| crystal | functional | remark | result |
|---|---|---|---|
| P-4m2 InGaAs2(001) [zincblende (100)] on I-42d CdGeAs2(100), fit 4 | r²SCAN+rVV10 with HSE06 band edges | not checked against measurements | valence offset (film less substrate) -0.02 eV; conduction offset (film less substrate) 0.08 eV |
| trigonal Ge2Sb2Te5(0001)/cubic InAs(111)A junction | r²SCAN+rVV10 with HSE06 band edges | - | valence offset (film less substrate) -0.25 eV; conduction offset (film less substrate) -0.20 eV |
| tetragonal CdGeAs2(100)/tetragonal MgSiAs2(001) junction, fit 3 | r²SCAN+rVV10 | not checked against measurements | valence offset (film less substrate) 0.38 eV; conduction offset (film less substrate) -0.94 eV |
| hexagonal InGaO3(0001)/tetragonal Bi2O2Se(112) junction | r²SCAN+rVV10 with HSE06 band edges | - | valence offset (film less substrate) -1.96 eV |